formula  symmetry  functional  directionally averaged hole effective mass (harmonic mean) [m_e]
Sn2Cd4Se3Te3  Cm  GGA-PBEsol  0.523